First-principles data

| Compound | System | Theory | Remark | Result |
|---|---|---|---|---|
| germanium (111), monolayer hydrogen-terminated (one H per top Ge atom), after 0.8 H per nm² are replaced by chlorine | 1.25 nm² cell | r²SCAN+rVV10 | - | mean Bader charge before the modification (surface Ge bonded to 1 Cl of the added atoms) 0.31 e; mean Bader charge after the modification (surface Ge bonded to 1 Cl of the added atoms) 0.45 e; mean length of the intact back bonds to Ge before the modification (surface Ge bonded to 1 Cl of the added atoms) 2.438 Å; mean length of the intact back bonds to Ge after the modification (surface Ge bonded to 1 Cl of the added atoms) 2.441 Å |
| initially bare Pd(100), after adsorbing 13.2 Cl per nm² | 1.21 nm² cell | r²SCAN+rVV10 | a rebuilt layer, which a real surface needn't reach; its electronic state is in doubt; r2SCAN+rVV10's magnetism here may be an artefact | mean Bader charge before the modification (surface Pd bonded to 1 Cl of the added atoms) 0.00 e; mean Bader charge after the modification (surface Pd bonded to 1 Cl of the added atoms) 0.12 e; mean length of the intact back bonds to Pd before the modification (surface Pd bonded to 1 Cl of the added atoms) 2.746 Å; mean length of the intact back bonds to Pd after the modification (surface Pd bonded to 1 Cl of the added atoms) 2.762 Å |